Computed values

Q: What does GW (G0W0 from r²SCAN) give for ordered Mg0.125Zn0.875Se (F-43m)?
A: The calculated E_gap is 2.8 eV.

Task: estimate the r²SCAN+U result for K2NiMo2O8 (Cmce).
Answer: net magnetization 0.0 μ_B/atom